DD-PBE0 on HSE06 geometries gives the Si-vacancy pair (Si_Ga–Vac_Ga) in cubic gallium arsenide (charge -1, spin 1/2, about C1 symmetry, nucleus: Ga with 4 As at 2.46 to 2.49 Å, 5.87 Å from the atom with the most spin) a N↑ − N↓ in the atom's Voronoi cell of 0.026 electrons.